Simulation summary

Task: estimate the RPBE-D3//r2SCAN+rVV10 result for acetic acid adsorbed on α-cristobalite SiO2(101) with 2.4 OSiMe3 and 2.4 OH per nm² (coverage 0.61 per nm², reacted: C3H7O2 (with CH3 from the surface, on Si)) (remark: not checked against measurements; one of several forms of this termination; other products may be lower).
Answer: E$_{ads}$ for reactive adsorption from the gas phase (negative if exothermic) -0.77 eV

Q: What does RPBE-D3//r2SCAN+rVV10 give for NF3 adsorbed on hydroxylated hexagonal La2O3(0001), with 10.0 OH per nm² (coverage 0.83 per nm², reacted: split into NF2 (unbound) and F (on La), 1 F-N bond opened) (remark: not checked against measurements; one of several forms of this termination; the surface is metastable, as it has a lower form; other products may be lower)?
A: The E$_{ads}$ for reactive adsorption from the gas phase (negative if exothermic) is -0.48 eV.